Computed values

At the r²SCAN level, the (100) surface of double perovskite Sr2AlTaO6 in Fm-3m (ending in AlTaO4 over Sr2O2, from the bulk band edges) shows a conduction band minimum below the vacuum level of 2.13 eV. According to HSE, the (31-1) facet of Ca2NiRuO6 (calcium nickel ruthenium oxide) in C2/m (top layer a half layer of O, then a half layer of O and O, from the bulk band edges) has a conduction band minimum below the vacuum level of 5.85 eV.